{"compound": "AlB₂As₃", "space_group": "P3m1", "method": "r2SCAN+D4", "calculated largest eigenvalue gap in the neighborhood of the Fermi level [eV]": 0.587, "calculated HOMO-LUMO gap [eV]": 0.587}
{"compound": "strontium magnesium sulfide (Sr₂MgS₃)", "space_group": "P3̄m1", "system": "V_S⁰ center (next to 3 Mg and 3 Sr), 24-atom cell", "method": "HSE", "calculated largest eigenvalue gap in the neighborhood of the Fermi level [eV]": 2.076, "calculated HOMO-LUMO gap [eV]": 0.824}
{"compound": "palladium thallium chloride (PdTl₂Cl₆)", "space_group": "Fm3̄m", "system": "Sn_Tl center, 1 in 8", "method": "HSE", "calculated largest eigenvalue gap in the neighborhood of the Fermi level [eV]": 1.708, "calculated HOMO-LUMO gap [eV]": 0.000}
{"compound": "magnesium cadmium zinc oxide (MgCdZn₂O₄)", "space_group": "Pm", "system": "N_O center (next to 2 Cd, 1 Mg and 1 Zn), 25% N", "method": "GGA-PBEsol", "calculated largest eigenvalue gap in the neighborhood of the Fermi level [eV]": 0.203, "calculated HOMO-LUMO gap [eV]": 0.000}